{"compound": "orthorhombic NbTi2Hf2C5", "space_group": "Imm2, no. 44", "method": "r2SCAN+rVV10", "remark": "doubtful: it includes the strain energy of another functional's geometry", "formation energy [eV per atom]": -1.00}